compound & space group & case & functional & PBEsol energy relative to the mixture of competing phases [meV/atom] \\
\hline
orthorhombic Al4SiC4 & Pnma & compare: mixture & PBEsol against the same mixture relaxed again & 29 \\
rhombohedral Hf2ZrC2 & R-3m & compare: mixture & PBEsol against the same mixture relaxed again & 48 \\